{"formula": "GaAs", "case": "Cu-on-Ga substitution (Cu_Ga), lowest-energy structure taken separately for each charge", "xc": "HSE06", "principal value of the isotropic elastic dipole tensor, P, for q = -2 and EF = E_VBM (positive = expansive) [eV]": -1.5}